| Formula | Space group | Theory | Result |
|---|---|---|---|
| Ba6In2N | Fm-3m | r²SCAN | permittivity at 633 nm (ε1) 0.47; permittivity at 633 nm (ε2) 9.6 |
| CaPtAl4 | Cmcm | r²SCAN | states at the Fermi level 0.28 per eV per atom |
| TlCuSn2S4 | No. 63 | r²SCAN | wavelength (dip in reflectance) 660 nm; reflectance (dip in reflectance) 23 % |
| SrFeTi(PO4)3 | R3c | r²SCAN+U | bulk over shear modulus 2.43; longitudinal sound speed 7.56 km/s; transverse sound speed 3.89 km/s; mean sound speed 4.36 km/s; Debye temperature 550 K; minimum lattice thermal conductivity 1.5 W/(m K) |
| Sc3Ti2TaN6 | No. 12 | r²SCAN | field gradient Vzz (Ti) -0.97 ×10²¹ V/m²; field gradient's asymmetry (Ti) 0.11; quadrupole coupling size (Ti) 5.81 MHz; highest NQR line (Ti) 1.24 MHz; field gradient Vzz (Ta) -1.88 ×10²¹ V/m²; field gradient's asymmetry (Ta) 0.06 |
| Ca2RhPd3As4 | No. 115 | r²SCAN | width of hyperbolic range 0.00 eV; mean interband ε2 from 800 to 2500 nm 37 |
| SrRh6Ge3Si | No. 187 | r²SCAN | interband ε2 (3 eV) 13; interband ε2 (5 eV) 7.9 |
| La5AlTe4 | No. 87 | r²SCAN+rVV10 | elastic constant (C16) 22.7 GPa |